Formula  Space group  System  Theory  ⁶⁹Ga quadrupolar coupling constant C_Q [MHz]  Electric field gradient asymmetry parameter  Voronoi spin population of the atom [electrons]  s-projected spin magnetization within the atom's PAW sphere [electrons]  p-projected spin magnetization within the atom's PAW sphere [electrons]  d-projected spin magnetization within the atom's PAW sphere [electrons]
wurtzite GaN  P63mc  Al on Ga's site next to Cd on Ga's site, charge 0, spin 1/2, about Cs symmetry, nucleus: Ga with 4 N at 1.93 to 1.95 Å, 1.94 Å from the atom with the most spin, mean of 2 alike  HSE06  11.8  0.28  -0.006  -0.005  -0.009  0.008